AgFeMo2O8 [P2, No. 3]
functional: LDA+U
remark: not the ground state
maximum site-projected spin moment: 4.189 μ_B

Ga2AlAs3 [Imm2, No. 44], (010) surface plane, t_film = 6.0 Å
functional: LDA
ionization energy: 5.46 eV